Simulation summary

Sr2ZrSnO6 (I4/m, No. 87) was studied in WC (remark: doubtful: it includes the strain energy of another functional's geometry), where its ΔH_f equals -2.9 eV atom⁻¹.
Within r²SCAN, CrNbO4 (Cmcm, No. 63) (remark: not the ground state) is found to have a ΔH_f of -2.6 eV atom⁻¹.
ZrSiO4 (P4/nbm) was studied in MS2 (remark: doubtful: it includes the strain energy of another functional's geometry), where its ΔH_f equals -3.1 eV atom⁻¹. In the lab, ZrSiO4 (zircon, I41/amd) shows a formation enthalpy of -2023.8 kJ/mol (298 K).
Sr4PtO6 (R-3c, No. 167) was studied in r²SCAN (remark: doubtful: it includes the strain energy of another functional's geometry), where its ΔH_f equals -2.5 eV atom⁻¹.